Simulation summary

| Compound | Space group | System | Functional | Lowest optical-branch frequency at the BZ center (negative for an imaginary mode) [cm-1] |
|---|---|---|---|---|
| Pb3Sn2S3Se2 | R3m | - | DFT (r2SCAN) | -39.55 |
| CsKH2I4 | I422 | pressurized to 0.5 GPa | CHGNet 0.3.0 (machine-learned potential) | -536.9 |